Calculated properties

## Ga2PdSc4Zn, film with its surfaces parallel to the (11-20) planes, about 9 Å thick ({110} on the underlying cubic axes), with In for the outermost Ga
HSE12s results
calculated E_g: 0.00 eV